CH₂CHCCH* ⟶ CHCHCCH* + H* at the Si-terminated (011) facet of IrSi (lattice constants b < a < c)
functional: optB88-vdW//rev-vdW-DF2
remark: the same calculation in rev-vdW-DF2 missed its lab check
activation energy from the adsorbed reactant: 0.73 eV
TS energy vs. gas-phase reactant: -1.81 eV